First-principles data

Crystal	System	Theory	Remark	Result
(0001)-oriented α-Al2O3 with its surface hydroxylated to 15.3 bridging OH per nm²	C atom (in a molecule with no bond to the surface; bonded to 3 H and N; one of 2 alike) of intact adsorbed SiMe3(NMe2), adsorbate coverage of 0.73 per nm²	PBEsol ΔSCF on r²SCAN+rVV10 geometries	its lab check passed, but had no case like this	EB(C 1s) (adsorbate-free surface E_vac = 0, calibrated to one experimental line) 290.36 eV
(101) surface of α-cristobalite SiO2 with a single-silanol density of 4.9 nm⁻²	C atom (in C10H26MoN3O; bonded to 3 H and N; one of 2 alike) of the adsorbed product of the step O-Mo(NtBu)2(NMe2)* + H2O → O-Mo(NtBu)(NHtBu)(NMe2)(OH)* (earlier: Mo(NtBu)2(NMe2)2 binds at O-H and loses NMe2 as HNMe2), adsorbate coverage of 0.61 per nm²	r²SCAN ΔSCF on r²SCAN+rVV10 geometries	its lab check passed, but had no case like this; the product may have lower forms	EB(C 1s) (adsorbate-free surface E_vac = 0, calibrated to one experimental line) 291.17 eV
hydroxylated monoclinic HfO2(001) surface (7.6 bridging OH/nm²)	C atom (bonded to 2 C and N) of intact adsorbed aniline, adsorbate coverage of 0.95 per nm²	r²SCAN ΔSCF on r²SCAN+rVV10 geometries	its lab check passed, but had no case like this	EB(C 1s) (adsorbate-free surface E_vac = 0, calibrated to one experimental line) 291.11 eV
clean β-Si3N4(0001) slab	C atom (bonded to 2 F and 2 C; C-F 1.33 Å, C-C 1.57 to 1.58 Å; one of 3 alike) of intact adsorbed octafluorocyclobutane, adsorbate coverage of 0.67 per nm²	r²SCAN ΔSCF on r²SCAN+rVV10 geometries	its lab check passed, but had no case like this; the surface is metastable, as it has a lower form; at best metastable, as a reacted form is lower; less sure, as electrons probably drifted into a level that the hole pulls down	EB(C 1s) (adsorbate-free surface E_vac = 0, calibrated to one experimental line) 296.88 eV
clean W(110) surface	C atom (bonded to 3 H and C; one of 4 alike) of intact adsorbed Si(OEt)4, adsorbate coverage of 0.88 per nm²	r²SCAN ΔSCF on r²SCAN+rVV10 geometries	its lab check passed, but had no case like this; partly dissociated, with a bond stretched by over 18%; at best metastable, as a reacted form is lower	C 1s core-level binding energy (CLBE, Fermi-level reference, aligned to one measured peak) 285.11 eV
Si(100)-(2×1) with every dimer capped by one OH and one H, the OH groups aligned on one side of the row	C atom (in C2H6Ga; bonded to 3 H and Ga; one of 2 alike) of the adsorbed product of the step O-H* + GaMe3 → O-GaMe2* + CH4, adsorbate coverage of 0.85 per nm²	r²SCAN ΔSCF on r²SCAN+rVV10 geometries	its lab check passed, but had no case like this; the surface is metastable, as it has a lower form; the product may have lower forms	EB(C 1s) (adsorbate-free surface E_vac = 0, calibrated to one experimental line) 288.33 eV
clean Cu(111) surface	C atom (bonded to 3 H and C; one of 4 alike) of intact adsorbed SiH2(NEt2)2, adsorbate coverage of 0.67 per nm²	PBEsol ΔSCF on r²SCAN+rVV10 geometries	its lab check passed, but had no case like this; the hole is probably overscreened in this small cell; a charge-transfer final state, so the main line may lie higher	C 1s core-level binding energy (CLBE, Fermi-level reference, aligned to one measured peak) 285.35 eV
bixbyite (Ia-3) In2O3 with a hydroxylated (111) face carrying bridging OH at an areal density of 3.4 nm⁻²	C atom (in C12H33HfN4; bonded to 3 H and C; one of 4 alike) of reacted Hf(NEtMe)4 (turned into C12H33HfN4 (with H from the slab, on O)), adsorbate coverage of 0.56 per nm²	r²SCAN ΔSCF on r²SCAN+rVV10 geometries	its lab check passed, but had no case like this; other products may be lower	EB(C 1s) (adsorbate-free surface E_vac = 0, calibrated to one experimental line) 289.43 eV
Ge(100)-(2×1) with every dimer capped by one OH and one H, the OH groups aligned on one side of the row	C atom (in C5H2F6O2; bonded to 2 C and O) of reacted hexafluoroacetylacetone (enol) (turned into C5H3F6O3 (with OH from the slab, on Ge)), adsorbate coverage of 0.78 per nm²	HSE06 ΔSCF on r²SCAN+rVV10 geometries	its lab check passed, but had no case like this; other products may be lower; less sure, as electrons probably drifted into a level that the hole pulls down	EB(C 1s) (adsorbate-free surface E_vac = 0, calibrated to one experimental line) 291.89 eV
hydroxylated monoclinic ZrO2(-111) surface (4.5 bridging OH/nm²)	C atom (bonded to 3 H and C; one of 4 alike) of intact adsorbed SiH2(NEt2)2, adsorbate coverage of 0.75 per nm²	r²SCAN ΔSCF on r²SCAN+rVV10 geometries	its lab check passed, but had no case like this; a bond of the surface opens	EB(C 1s) (adsorbate-free surface E_vac = 0, calibrated to one experimental line) 289.57 eV
adsorbate-free cubic-phase TaN(100) with structural distortion	C atom (bonded to N and 3 C; one of 2 alike) of intact adsorbed SiH2(NHtBu)2, adsorbate coverage of 0.65 per nm²	r²SCAN ΔSCF on r²SCAN+rVV10 geometries	its lab check passed, but had no case like this; the thin slab distorts; the surface is metastable, as it has a lower form; the slab is probably too thin, so it may be 0.4 eV off; the hole is probably overscreened in this small cell	C 1s core-level binding energy (CLBE, Fermi-level reference, aligned to one measured peak) 287.63 eV